When the etch step (*O)3Si(OH) + HF(g) + H2O(g) → (*O)3SiF + H2O(g) + H2O(g) (HF replacing OH, with H2O as the proton's relay) on (10-10) α-quartz SiO2 bearing 7.6 vicinal OH groups per nm² (supercell cross-section 1.31 nm²) is calculated with r2SCAN+rVV10, the ΔE_ZPE (coadsorption of both molecules, before reaction) is 0.18 eV and the zero-point energy correction to the reaction energy from separated reactants to separated products is 0.00 eV.